Simulation summary

At the LC-ωPBE-D3(BJ)/SMD//B3LYP-D4 with no outer waters level, the aqueous conversion of [Zr(C4H5NO4)(OH)2(H2O)2] (distorted pentagonal bipyramidal, singlet, ligand bound by 1 amine N and 2 carboxyl O) to [Zr(C4H5NO4)(OH)2(H2O)] (octahedral, singlet, ligand bound by 1 amine N and 2 carboxyl O) (balanced by liquid water; ligand, in any protonation state: L-aspartate) (remark: not checked against measurements) shows a Gibbs energy change under standard-state conditions at 25 °C of -7.4 kJ/mol.

According to r²SCAN on HSE06 geometries, substitutional Li on the Al site in alpha-aluminum(III) oxide (R-3c, #167) (charge -1, spin 1/2, about C1 symmetry, nucleus: Al with 6 O at 1.83 to 1.97 Å, 1.87 Å from the atom with the most spin) has an aluminum-27 nuclear quadrupole coupling eQV_zz/h of -2.09 MHz and an atomic spin population (Voronoi partitioning) of -0.007 electrons.